Simulation summary

r2SCAN+rVV10 predicts that the reaction Hf(SCH3)3* + F* + CH3SH(g) → Hf(SCH3)4* + HF(g) at a top Hf atom (originally bonded to 6 F; already out on the surface, 6.3 Å from its lattice site) on fluorinated monoclinic HfO2(-111), with 18.3 F per nm² (in a rebuilt form of the surface, 1.31 nm² cell) (remark: not checked against measurements; includes a rearrangement of the surface; the surface has many rebuilt forms, and lower ones may exist; the surface is metastable, as it has a lower form) has a ΔE_rxn for the ligand-uptake step of 0.79 eV.